{"formula": "tetragonal V₄CrMn", "sg": "P4/mmm, No. 123", "xc": "r2SCAN", "mean density of states in a window of roughly ±0.2 eV centred on E_F [states/eV per atom]": 0.836}
{"formula": "AgInSn", "sg": "F-43m", "case": "(110) surface, 11.7 Å film", "xc": "r2SCAN", "mean density of states in a window of roughly ±0.2 eV centred on E_F [states/eV per atom]": 0.473}
{"formula": "monoclinic AuZn₅(100) surface", "sg": "P2₁/m, No. 11", "case": "7.7 Å film", "xc": "PBEsol", "mean density of states in a window of roughly ±0.2 eV centred on E_F [states/eV per atom]": 0.373}
{"formula": "tetragonal Y₂ZnAl", "sg": "P4/mmm, No. 123", "xc": "PBEsol", "mean density of states in a window of roughly ±0.2 eV centred on E_F [states/eV per atom]": 0.604, "average v_F [10⁵ m/s]": 3.355, "shear modulus (VRH average) [GPa]": 41.14, "E_VRH [GPa]": 102.7, "elastic tensor component C11 [GPa]": 97.43, "elastic tensor component C12 [GPa]": 49.22}